First-principles data

Crystal  Symmetry  Theory  Remark  Magnetic moment [μB per atom]  observed
CuMg4Ni3O8  #12  r2SCAN+U  -  0.44  -
Cr25Ge3  #115  DFT (r2SCAN)  -  0.07  -
Sr3Mo2Al3  #63  DFT (r2SCAN)  the magnetic order is undecided  0.02  -
B2 FeRh  -  DFT (r2SCAN)  -  2.21  saturation moment per atom 1.85 μB (CsCl-type, polycrystal, 52.0 at.% Rh; high-temperature ferromagnetic phase, extrapolated to 0 K, magnetization)
Cu2HgBeO5  P2  r2SCAN+rVV10  -  0.00  -
NbCo2CdP3  #6  r2SCAN+rVV10  the magnetic order is undecided  0.05  -
Y2Sc2ZrP3  P21/c  r2SCAN+rVV10  the magnetic order is undecided  0.05  -
Hf2V5Ni3  P-3m1  DFT (r2SCAN)  -  0.00  -